Simulation summary

(100) Nb₄CrN₅ surface (space group I4/m), 6.9 Å thick film / DFT-PBEsol / work function Φ: 3.33 eV
(100) Nb₃MoCN₂ surface (space group Immm), 10.9 Å thick film / DFT-HSE06 / work function Φ: 3.29 eV
(100) PuCu₂Si₂ surface (space group I4/mmm), 5.9 Å thick film / DFT-HSE06 (remark: not the ground state) / work function Φ: 4.01 eV
(001) Sc₅Si₂Te₂ surface (space group Cmce), 10.8 Å thick film / DFT-HSE06 / work function Φ: 2.83 eV